Computed values

formula; space group; case; functional; remark; M_tot per cell [Bohr magnetons]; largest atomic spin magnetic moment [Bohr magnetons]
GaAlPSb; P3m1, #156; Cd atom occupying an Al lattice site, dopant: Cd, 11.1%; DFT (PBEsol); doubtful; 0.141; 0.011
lanthanum tantalum oxide LaTaO4; C2/c, #15; neutral Li in an interstitial position, periodic cell with 24 atoms; DFT (PBEsol); doubtful: the moment doesn't fit the electron count, so bands are partly filled on this k-mesh; 0.618; 0.086
GeSi2O6; C2; Al substituting for Si, 25% Al; DFT (PBE); -; 1; 0.196
Ga2PAs; Cm; neutral P vacancy, under -0.75% of biaxial strain in the (11-20) plane ({110} on the underlying cubic axes), 36-atom cell; r2SCAN+rVV10; doubtful; 0.445; 0.033